Computed values

mBEEF predicts that monoclinic BiYK2Se2S2 (#10) has a ΔH_mix relative to K2YBiS4 (P2/m) and K2YBiSe4 (P2/m) of 3.724 meV/atom.